one-shot HSE06 on r2SCAN+rVV10 orbitals and geometries predicts that a free-standing (100) slab of antipolar orthorhombic (Pbca) HfO2 with 6 cation layers (indexed using lattice parameters 10.0, 5.2 and 5.0 Å, applied biaxial strain of -3%, nothing adsorbed) (remark: not checked against measurements) has an energy of the equally strained crystal that it was cut from relative to the bulk monoclinic (P21/c) phase without strain of 147.4 meV per cation.